We ran r²SCAN+SOC on W substituting for Hf in Hf6Zr2N (space group Fm-3m) (1 in 24) and found that its D(E) averaged from about 0.4 eV below to about 0.4 eV above EF is 1.007 states/eV per atom.

We ran HSE06 on a neutral Ni vacancy in NiRhMo2 (space group No. 47) (32 atoms/cell) and found that its D(E) averaged from about 0.4 eV below to about 0.4 eV above EF is 0.503 states/eV per atom.